DFT results

With DFT-r2SCAN, we obtain for interstitial H near the monoclinic HfO2(001)/amorphous SiO2 interface (on the a-SiO2 side, 6.3 Å from interface 1, bonds: 1 O at charge +1, 1 Si at charge -1) (remark: one site in one model; a metastable level in HSE06; the same calculation in HSE06 missed its lab check) an Et − EV (+1/0, m-HfO2) of 3.70 eV.